Simulation summary

Calculations on BaGa$_{2}$HfO$_{6}$ (P4/mmm, #123) with GGA-PBEsol yield a heat of formation of -2.3 eV atom⁻¹.